First-principles data

Task: estimate the HSE06 on r²SCAN geometries result for a Zn atom (bonded to 4 O; 3.37 Å from the defect) at an O vacancy (charge 0; the missing O was bonded to 4 Zn; nearest metals Zn at 1.4 Å, Zn at 1.4 Å, Zn at 1.7 Å, Zn at 3.1 Å and Zn at 3.4 Å) in amorphous Ga-Zn mixed oxide with a molar Ga-to-Zn ratio of 1:2 (remark: such values missed their lab check; a learned potential made the glass).
Answer: zinc-67 quadrupolar coupling C_Q 22.3 MHz

Task: estimate the HSE06 on r²SCAN geometries result for a Zn atom (bonded to 4 O; 2.72 Å from the defect) at interstitial H (charge -1; as a hydroxyl; nearest metals Zn at 2.4 Å, Zn at 2.4 Å, Zn at 2.4 Å, Zn at 2.6 Å and Zn at 2.7 Å) in amorphous In-Zn oxide (In:Zn = 1:5) (remark: such values missed their lab check; a learned potential made the glass; metals trap two of the electrons, and in HSE06 such forms are almost never as stable as charge +1; includes a lasting rearrangement of the glass).
Answer: zinc-67 quadrupolar coupling C_Q 39.0 MHz

Task: estimate the HSE06 on r²SCAN geometries result for a Zn atom (bonded to 4 O at 1.91 to 2.22 Å) in amorphous In-Zn mixed oxide with a molar In-to-Zn ratio of 1:2 (quenched sample no. 7, free of defects) (remark: such values missed their lab check; a learned potential made the glass).
Answer: zinc-67 quadrupolar coupling C_Q 24.4 MHz

Task: estimate the HSE06 on r²SCAN geometries result for a Zn atom (bonded to 5 O; 3.73 Å from the defect) at an O vacancy holding one H (charge -1; as H on metal; the missing O was bonded to 1 In, 1 Ga and 2 Zn; nearest metals Zn at 1.5 Å, Ga at 1.7 Å, Zn at 2.0 Å, In at 2.6 Å and Ga at 3.5 Å) in a-InGaZnO (In:Ga:Zn = 1:3:6) (remark: such values missed their lab check; a learned potential made the glass; metals trap two of the electrons, and in HSE06 such forms are almost never as stable as charge +1; the sign means little, as η is near 1).
Answer: zinc-67 quadrupolar coupling C_Q -5.2 MHz

Task: estimate the r²SCAN result for a Zn atom (bonded to 4 O; 3.88 Å from the defect) (the lower in coupling of 2 such) at an O vacancy (charge 0; the missing O was bonded to 4 Zn; nearest metals Zn at 1.5 Å, Zn at 1.5 Å, Zn at 1.9 Å, Zn at 2.4 Å and Zn at 3.4 Å) in amorphous Ga-Zn oxide (Ga:Zn = 1:5) (remark: such values missed their lab check; a learned potential made the glass).
Answer: zinc-67 quadrupolar coupling C_Q -13.1 MHz and η (EFG) 0.89

Task: estimate the HSE06 on r²SCAN geometries result for a Zn atom (bonded to 4 O; 3.95 Å from the defect) at interstitial H (charge +1; as a hydroxyl; nearest metals Zn at 2.4 Å, Zn at 2.4 Å, Zn at 2.6 Å, Ga at 2.7 Å and Zn at 2.7 Å) in amorphous Ga-Zn mixed oxide with a molar Ga-to-Zn ratio of 1:1 (remark: such values missed their lab check; a learned potential made the glass; includes a lasting rearrangement of the glass).
Answer: zinc-67 quadrupolar coupling C_Q 24.8 MHz

Task: estimate the HSE06 on r²SCAN geometries result for a Zn atom (bonded to 3 O; to 4 O without the defect; 1.68 Å from the defect) at an O vacancy with one H 2.1 Å away (charge -1; as H on metal; the missing O was bonded to 2 In and 2 Zn; the metals nearest to the vacant site are Zn at 1.7 Å, In at 2.0 Å, Zn at 2.3 Å, In at 2.6 Å and Zn at 2.6 Å) in amorphous In-Zn mixed oxide with a molar In-to-Zn ratio of 1:3 (remark: such values missed their lab check; a learned potential made the glass; it may ionize in a larger cell; metals trap two of the electrons, and in HSE06 such forms are almost never as stable as charge +1).
Answer: zinc-67 quadrupolar coupling C_Q 15.7 MHz

Q: What does r²SCAN give for a Zn atom (bonded to 4 O at 1.93 to 2.09 Å) in amorphous In-Zn oxide (In:Zn = 2:1) (defect-free, quenched sample 5) (remark: such values missed their lab check; a learned potential made the glass)?
A: The zinc-67 quadrupolar coupling C_Q is 28.9 MHz and the η (EFG) is 0.49.

Task: estimate the HSE06 on r²SCAN geometries result for a Zn atom (bonded to 4 O; to 5 O without the defect; 3.23 Å from the defect) at an O vacancy with one H 4.2 Å away (charge +1; as H on metal; the missing O was bonded to 3 In and 1 Zn; the metals nearest to the vacant site are In at 2.0 Å, In at 2.3 Å, In at 2.5 Å, Zn at 2.6 Å and Zn at 2.6 Å) in amorphous In-Zn mixed oxide with a molar In-to-Zn ratio of 1:1 (remark: such values missed their lab check; a learned potential made the glass).
Answer: zinc-67 quadrupolar coupling C_Q -22.0 MHz

Task: estimate the r²SCAN result for a Zn atom (bonded to 4 O; 3.98 Å from the defect) at interstitial H (charge +1; as a hydroxyl; nearest metals Ga at 2.3 Å, Ga at 2.6 Å, Ga at 2.7 Å, Ga at 3.1 Å and Ga at 3.3 Å) in amorphous Ga-Zn oxide (Ga:Zn = 2:1) (remark: such values missed their lab check; a learned potential made the glass; includes a lasting rearrangement of the glass; the sign means little, as η is near 1).
Answer: zinc-67 quadrupolar coupling C_Q -13.7 MHz and η (EFG) 0.94

Q: What does r²SCAN give for a Zn atom (bonded to 4 O; 3.58 Å from the defect) at an O vacancy with one H 2.7 Å away (charge -1; as H on metal; the missing O was bonded to 1 In, 1 Ga and 1 Zn; the metals nearest to the vacant site are In at 1.3 Å, Ga at 1.6 Å, Zn at 2.7 Å, In at 3.1 Å and Ga at 3.4 Å) in a-InGaZnO₄ (cooling rate 270 K/ps) (remark: such values missed their lab check; a learned potential made the glass; metals trap two of the electrons, and in HSE06 such forms are almost never as stable as charge +1)?
A: The zinc-67 quadrupolar coupling C_Q is 25.9 MHz and the η (EFG) is 0.43.

Task: estimate the LAK on r²SCAN geometries result for a Zn atom (bonded to 4 O; to 5 O without the defect; 2.84 Å from the defect) at interstitial H (charge +1; as a hydroxyl; nearest metals In at 2.6 Å, In at 2.6 Å, In at 2.6 Å, In at 2.8 Å and Zn at 2.8 Å) in amorphous In-Zn mixed oxide with a molar In-to-Zn ratio of 5:1 (remark: such values missed their lab check; a learned potential made the glass; includes a lasting rearrangement of the glass).
Answer: zinc-67 quadrupolar coupling C_Q -22.5 MHz

Task: estimate the r²SCAN result for a Zn atom (bonded to 4 O; 3.03 Å from the defect) at an O vacancy (charge 0; the missing O was bonded to 2 In and 1 Zn; nearest metals In at 2.0 Å, Zn at 2.3 Å, In at 2.6 Å, Zn at 2.6 Å and In at 3.0 Å) in amorphous In-Ga-Zn oxide (In:Ga:Zn = 2:1:3) (remark: such values missed their lab check; a learned potential made the glass; it may ionize in a larger cell).
Answer: zinc-67 quadrupolar coupling C_Q 19.4 MHz and η (EFG) 0.40

Q: What does HSE06 on r²SCAN geometries give for a Zn atom (bonded to 4 O; 3.75 Å from the defect) at an O vacancy holding one H (charge +1; as H on metal; the missing O was bonded to 2 In and 1 Ga; nearest metals In at 1.9 Å, In at 2.1 Å, Ga at 2.8 Å, Zn at 3.3 Å and Ga at 3.4 Å) in a-InGaZnO (In:Ga:Zn = 1:3:2) (remark: such values missed their lab check; a learned potential made the glass)?
A: The zinc-67 quadrupolar coupling C_Q is 29.0 MHz.

Q: What does HSE06 on r²SCAN geometries give for a Zn atom (neighbours O at 1.90, 2.01 and 2.07 Å; H at 1.68 Å; nearest metal Zn at 2.63 Å; 1.68 Å from the defect) at interstitial H (charge -1; as H on metal; nearest metals Zn at 1.7 Å, Zn at 1.8 Å, Zn at 2.8 Å, Zn at 3.0 Å and In at 3.0 Å) in amorphous In-Ga-Zn oxide (In:Ga:Zn = 1:1:2) (remark: such values missed their lab check; a learned potential made the glass; usually not the lowest form at this charge; the sign means little, as η is near 1)?
A: The zinc-67 quadrupolar coupling C_Q is -25.4 MHz and the η (EFG) is 0.98.